First-principles data

When rhombohedral Ag3Cu3Ta2Te8 (space group R3m, No. 160) is calculated with DFT-r2SCAN, the net magnetic moment is 0.00 μB/atom. When BaSrMgMoO6 (space group F-43m) is calculated with DFT-r2SCAN, the net magnetic moment is 0.00 μB/atom.